Task: estimate the transition-state theory on rev-vdW-DF2//r2SCAN+rVV10 result for the reaction Mo(NtBu)2(NMe2)* + H2 → MoH(NtBu)2* + HNMe2 on methylated amorphous SiO2 (a model of SiOCH), with 2.8 Si-CH3 and 1.4 OH per nm², carrying the product of O-H* + Mo(NtBu)2(NMe2)2 → O-Mo(NtBu)2(NMe2)* + HNMe2 (1.45 nm² cell, gas at 10 Pa) (remark: not checked against measurements; one patch of a glass that a learned potential made; the reference surface relaxed to a lower form; the slab may have a lower form).
Answer: log10 of net reaction events per site per second at 150 °C, disregarding competing reactions -13.4, log10 of net reaction events per site per second at 250 °C, disregarding competing reactions -10.3, log10 of net reaction events per site per second at 350 °C, disregarding competing reactions -8.3 and log10 of net reaction events per site per second at 450 °C, disregarding competing reactions -6.8